Calculated properties

compound  symmetry  functional  θ_D from elastic constants [K]
BSbO₄  I4₁/amd  LDA  697.8
PtAu  P6̄m2  PET-MAD-S 1.6 (machine-learned potential)  171.2